free-standing (111) slab of polar orthorhombic (Pca21) ZrO2 with 5 cation layers, polar c axis, OH⁻ groups added to the positive face and H⁺ ions to the negative face, 1 of each per 46 Å² surface cell; r2SCAN+rVV10 (remark: not checked against measurements); diagonal component of the surface stress tensor along the 7.17 Å cell edge (tension positive): 5.05 N/m; diagonal component of the surface stress tensor perpendicular to the 7.17 Å lattice vector (tension taken as positive): 2.72 N/m; shear surface stress along the 7.17 Å cell edge (absolute value): 0.12 N/m